Simulation summary

| Formula | Symmetry | Functional | Remark | Undoped electrical conductivity over relaxation time at 300 K [×10¹⁸ per Ω m s] | Undoped electrical conductivity over relaxation time at 600 K [×10¹⁸ per Ω m s] | Undoped electrical conductivity over relaxation time at 900 K [×10¹⁸ per Ω m s] |
|---|---|---|---|---|---|---|
| ThAu₂Si₂ | I4/mmm | r2SCAN + SOC | The undoped crystal's own electrons and holes change the coefficient by 10 μV/K or more up to 10²¹ per cm³ at 300 K, up to 10²¹ at 600 K and up to 10²¹ at 900 K, and the second set's often at heavier doping and lower temperature too. Those values, of which some even have their sign reversed, hang on the overlap, and on giving electrons and holes the same relaxation time. r2SCAN can close a real gap | 330 | 330 | 320 |